Computed values

HSEsol predicts that Al4P3As (R3m) has a calculated max. energy gap near E_F of 1.959 eV and a calculated energy gap between occupied and unoccupied states of 1.959 eV. PET-OMat-S (machine-learned potential) gives neutral antisite Si on the Ge sublattice (Si_Ge) (site 4 of 15) in trigonal Ge15 Si1 (P3m1, #156) (Ge-rich limit, 48-atom supercell) an energy of formation of -0.06 eV. PBE predicts that an Au-for-Ru substitution (Au_Ru) (next to 12 Ru) in hexagonal Rh1 Ru3 (P-6m2, #187) (-0.5% equibiaxial strain parallel to (0001), Au doping level 3.7%) has a density of states within about 0.4 eV of the Fermi energy of 0.997 states/eV per atom. rev-vdW-DF2 gives a freestanding sheet of rhombohedral I6 Mn1 Ti1 (R3, #146) (thickness 1 layer) a net spin moment of 0.62 Bohr magnetons per atom. rSCAN predicts that a neutral H interstitial in TiSi (Cmmm) (32-atom cell) has a density of states within about 0.4 eV of the Fermi energy of 0.535 states/eV per atom. PBEsol+U predicts that the (10-11) surface of TiO2 (P6222) (7.8 Å film) has an ionization potential of 7.80 eV. Measurements on TiO2 (phase not stated) find an ionisation energy of 7.3 eV. HSE06@PBE gives neutral antisite Al on the As sublattice (Al_As) (site 1 of 2) in monoclinic Al4 As2 P1 Sb1 (Pm, #6) (supercell of 32 atoms) a calculated max. energy gap near E_F of 0.644 eV and a calculated energy gap between occupied and unoccupied states of 0.644 eV. PBE gives the orthorhombic As2 Co1 Ni1 (001) surface (Pnnm, #58) (slab thickness = 7.2 Å) a workfunction of 4.96 eV.